DFT results

- BiCeLiS4 in Imma: r2SCAN+rVV10 hole effective mass along [001] 0.86 mₑ, hole effective mass along a 1.2 mₑ, mh* along b 2.4 mₑ
- alpha-lithium uranyl phosphate in P-1: DFT (r2SCAN) hole effective mass along a direction 6° from [1−10] 8.1 mₑ, mh* (33° from a) 8.8 mₑ, hole effective mass along a direction 19° from [101] 21 mₑ
- C10H16Ag2Br4N4 in P21/c: r2SCAN+rVV10 hole effective mass along [001] 0.59 mₑ, mh* along b 5.0 mₑ
- Rb2TlTaSe4 in I-42m: r2SCAN+rVV10 hole effective mass in the ab plane 4.9 mₑ, hole effective mass along [001] 0.49 mₑ
- F5InNaRb in C2/c: DFT (r2SCAN) hole effective mass along a 9.2 mₑ, mh* along b 18 mₑ
- Ca2Ge7O16 in P-4b2: DFT (r2SCAN) hole effective mass in the ab plane 12 mₑ, hole effective mass along [001] 7.3 mₑ
- FeGa2Se4 in I-4: DFT (r2SCAN) hole effective mass in the ab plane 3.3 mₑ, hole effective mass along [001] 41 mₑ
- K2MgSn2S6 in C2/m: r2SCAN+rVV10 hole effective mass along a 0.50 mₑ, mh* along b 0.64 mₑ, mh* (⊥ ab plane) 22 mₑ
- Rb2SeI2Cl4 in I4/m: r2SCAN+rVV10 hole effective mass in the ab plane 1.9 mₑ, hole effective mass along [001] 1.2 mₑ
- In2O5P in P-1: DFT (r2SCAN) mh* (32° from b) 2.2 mₑ, mh* (36° from a) 4.1 mₑ, hole mass 11° off the ab-plane normal 7.2 mₑ
- FeNa3Se3 in P21/c: DFT (r2SCAN) mh* (3° from a) 1.4 mₑ, hole mass 3° off the ab-plane normal 3.9 mₑ, mh* along b 7.3 mₑ
- Cl11CsZn5 in C2/m: r2SCAN+rVV10 mh* along b 1.1 mₑ, mh at 3° to the (100) plane normal 2.2 mₑ, effective mass of holes at 3° to the c-axis 11 mₑ